Computed values

Crystal & Space group & Theory & in-plane hole mass [m_0] & Hole DOS mass m$_{dh}$ [m_0] & Effective DOS N$_v$ (T = 300 K) [cm⁻³] & Energy separation to the next valence band of the same spin [eV] & Absolute energy difference between the majority- and minority-spin VBMs [eV] \\
\hline
HgMn$_5$Br$_{12}$ & C2/m, monoclinic & r²SCAN+U+rVV10 & 1.8 & 5.1 & 2.9e+20 & 0.00 & 0.00 \\
PaTiCl6 & C2/m & r²SCAN+U+rVV10 & 22 & 17 & 1.8e+21 & 0.32 & 2.97 \\
C$_{34}$H$_{28}$CoN$_4$O$_{10}$ & P$\bar{1}$, triclinic & r²SCAN+rVV10 & 13 & 8.6 & 6.3e+20 & 0.05 & 0.25 \\
InCmBr$_6$ & C2, monoclinic & r²SCAN+rVV10 & 4.6 & 1.6 & 5.3e+19 & 0.07 & 0.26 \\
BiCmI$_6$ & C2, monoclinic & r²SCAN+rVV10 & 2.6 & 2.0 & 7.3e+19 & 0.00 & 0.14 \\
PbPuBr$_6$ & C2/m, monoclinic & r²SCAN+rVV10 & 0.69 & 1.4 & 4.1e+19 & 0.35 & 0.36 \\
InCrF6 & C2/m & r²SCAN+U+rVV10 & 7.2 & 13 & 1.2e+21 & 0.00 & 2.05 \\
TiICl$_2$ & P$\bar{1}$, triclinic & r²SCAN+U+rVV10 & 4.6 & 4.6 & 2.5e+20 & 0.00 & 0.67 \\